Calculations on Sr_{C} in 3C-carborundum (q = +4, no scattering by free electrons or holes) with r2SCAN + T-matrix and Boltzmann transport (remark: this method missed its lab check on dopants that give free carriers; the defect's scattering is probably a little low; rough, as an atom is too loosely held to be harmonic) yield a κ_lat(300 K) at a defect concentration of 1×10¹⁷ cm⁻³ of 498 W m⁻¹ K⁻¹, a lattice thermal conductivity κL (300 K, 1e18 defects/cm³) of 476 W m⁻¹ K⁻¹, a κph (T = 300 K, n_def = 1 × 10¹⁹ cm⁻³) of 379 W m⁻¹ K⁻¹ and a lattice thermal conductivity (LTC) with 1 × 10^20 defects/cm^3 at T = 300 K of 159 W m⁻¹ K⁻¹.